First-principles data

formula & case & theory & remark & Ce segregation energy relative to the film center, negative when favorable [eV per Ce] \\
\hline
a free-standing (-111) film of 6 cation layers cut from monoclinic (P21/c) ZrO2 & bare, doped with 1 Ce for Zr per 44 Å² cell, dopants in the outermost cation layer & PBEsol on r2SCAN+rVV10 geometries & the same calculation in r2SCAN+rVV10 missed its lab check & -0.873 \\
a free-standing (-111) film of 6 cation layers cut from monoclinic (P21/c) Hf0.5Zr0.5O2 & Hf and Zr in alternate planes, bare, doped with 1 Ce for Hf per 44 Å² cell, dopants in the second cation layer & r2SCAN on r2SCAN+rVV10 geometries & the same calculation in r2SCAN+rVV10 missed its lab check & -0.038 \\